Computed values

According to HSE06+D3(BJ)-ATM, a free-standing 2D crystal of hafnium diselenide (2L, θ = 180°, Se aligned over a deeper Se atom) (remark: doubtful) has an electron affinity (EA) of 4.85 eV.

According to PBE+D3(BJ), a free-standing 2D crystal of ScSbSeTe<sub>2</sub> (remark: doubtful) has an electron affinity (EA) of 4.84 eV.

At the PBE+D3(BJ) level, a free-standing 2D crystal of In<sub>2</sub>SeS (2L, parallel, top-layer Se over bottom-layer S) (remark: doubtful) shows an electron affinity (EA) of 4.85 eV.

According to LDA, a free-standing 2D crystal of platinum diselenide (2L, θ = 180°, Se aligned over a deeper Se atom) (remark: doubtful) has an electron affinity (EA) of 4.72 eV.

At the LDA level, a sheet of SnZnSe2 (two layers, turned 180°, Se over Se) (remark: doubtful) shows an electron affinity (EA) of 6.07 eV.

According to PBE+D3(BJ), a free-standing 2D crystal of SbGaSe<sub>2</sub>S (remark: doubtful) has an electron affinity (EA) of 4.83 eV.

According to PBE+D3(BJ), a free-standing 2D crystal of InGaSeTe (bilayer, parallel stacking, Se above a hollow site) (remark: doubtful) has an electron affinity (EA) of 4.58 eV.

At the PBE+D3(BJ) level, a free-standing 2D crystal of MnBi<sub>2</sub>Te<sub>4</sub> shows an electron affinity (EA) of 4.05 eV.

At the HSE level, a free-standing 2D crystal of indium monosulfide (2L, θ = 180°, S atop S) shows an electron affinity (EA) of 4.24 eV.

At the MS2 level, a free-standing 2D crystal of tin disulfide (two monolayers stacked with a 180° twist, sulfur above tin) shows an electron affinity (EA) of 5.17 eV.

According to r²SCAN, a sheet of Bi2SeTe2 has an electron affinity (EA) of 4.37 eV.

At the PW91 level, a sheet of WS2 (two layers, parallel, S over S) shows an electron affinity (EA) of 3.90 eV.

According to PBEsol+D3(BJ), a free-standing 2D crystal of InGaSe<sub>2</sub> (remark: doubtful) has an electron affinity (EA) of 4.14 eV.

According to HSE, a sheet of InGaS2 (remark: doubtful) has an electron affinity (EA) of 4.10 eV.

According to r2SCAN+D3(BJ), a free-standing 2D crystal of SnSSe (remark: doubtful) has an electron affinity (EA) of 5.37 eV.

According to r2SCAN+rVV10, a free-standing 2D crystal of VPO<sub>3</sub> (2L, θ = 180°, O atop O) (remark: doubtful: the cells may be in different spin or electronic states, so their differences needn't come from the stated change) has an electron affinity (EA) of 3.81 eV.

According to rev-vdW-DF2, a free-standing 2D crystal of GeBi<sub>2</sub>Te<sub>4</sub> (remark: doubtful) has an electron affinity (EA) of 4.43 eV.

According to PBE0@PBE, a sheet of SnBiSbS4 (two layers, parallel, S over S) (remark: doubtful) has an electron affinity (EA) of 4.74 eV.

At the rev-vdW-DF2 level, a free-standing 2D crystal of molybdenum ditelluride shows an electron affinity (EA) of 3.96 eV.

According to PBE+D3, a sheet of InTe (two layers, turned 180°, Te over Te) has an electron affinity (EA) of 3.95 eV.

According to SCAN, a free-standing 2D crystal of thallium(I) oxide (2L, θ = 180°, Tl atop Tl) has an electron affinity (EA) of 4.05 eV.

According to MS2, a free-standing 2D crystal of ScBiSe<sub>2</sub>Te (double layer, 180° relative rotation, Te over a deeper Se site) (remark: doubtful) has an electron affinity (EA) of 3.88 eV.

According to r²SCAN, a sheet of Sb2Te3 (two layers, parallel, Te over Sb) has an electron affinity (EA) of 4.10 eV.

According to PBE+D4, a sheet of Bi2Se3 (two layers, parallel, Se over Se) has an electron affinity (EA) of 5.01 eV.

At the rev-vdW-DF2 level, a free-standing 2D crystal of SnBiSbTe<sub>4</sub> (two monolayers stacked with a 180° twist, tellurium above antimony) shows an electron affinity (EA) of 4.52 eV.

At the rev-vdW-DF2 level, a free-standing 2D crystal of PbHgTe<sub>2</sub> (2L, parallel, top-layer Te over bottom-layer Hg) (remark: doubtful) shows an electron affinity (EA) of 4.98 eV.

At the r²SCAN level, a sheet of GaSe shows an electron affinity (EA) of 3.57 eV.

According to PBE+D3(BJ), a free-standing 2D crystal of gallium(II) sulfide has an electron affinity (EA) of 3.77 eV.

At the MS2 level, a free-standing 2D crystal of molybdenum disulphide (2L, θ = 180°, S atop S) shows an electron affinity (EA) of 4.25 eV.

At the RPBE level, a free-standing 2D crystal of WSeTe (2L, parallel, top-layer Se over bottom-layer W) (remark: doubtful) shows an electron affinity (EA) of 3.00 eV.

According to PBEsol+D3, a free-standing 2D crystal of BiSbSe<sub>3</sub> (2L, θ = 180°, Se atop Se) (remark: doubtful) has an electron affinity (EA) of 5.04 eV.

At the r²SCAN level, a free-standing 2D crystal of InGaSSe (two monolayers stacked with a 180° twist, selenium above indium) (remark: doubtful) shows an electron affinity (EA) of 4.79 eV.